rev-vdW-DF2 predicts that a sheet of LiSnBr3 in Cmc21 (2 layers) has a directionally averaged hole effective mass (harmonic mean) of 1.256 mₑ.
r²SCAN predicts that KRhTe2 in P-3m1 has a directionally averaged hole effective mass (harmonic mean) of 0.651 mₑ.
rVV10 gives a sheet of ScInS3 in Cmc21 (2 layers) a directionally averaged hole effective mass (harmonic mean) of 1.249 mₑ.
TASK gives MnTiHfMg3N6 in C2, no. 5 a directionally averaged hole effective mass (harmonic mean) of 0.603 mₑ and a maximum local spin moment of 3.238 Bohr magnetons.
GGA-PBEsol gives Bi2AcLi2Rb in P-3m1, no. 164 a directionally averaged hole effective mass (harmonic mean) of 0.180 mₑ, a Hill-averaged shear modulus GH of 17.77 GPa, a VRH-averaged elastic modulus E of 42.37 GPa, a C11 of 60.09 GPa and a C12 of 5.66 GPa.
r2SCAN+D3(BJ) gives Mg2BrI3 in Pm a directionally averaged hole effective mass (harmonic mean) of 0.716 mₑ.
GGA-PBEsol predicts that GaIn5P6 in C2, no. 5 has a directionally averaged hole effective mass (harmonic mean) of 0.133 mₑ, a Hill-averaged shear modulus GH of 34.82 GPa, a VRH-averaged elastic modulus E of 89.49 GPa, a Poisson's ratio νH in the Hill approximation of 0.285 and a calculated Vickers hardness (empirical relation) of 5.258 GPa.
TASK predicts that AgRaSF in P4/nmm, no. 129 has a directionally averaged hole effective mass (harmonic mean) of 1.027 mₑ.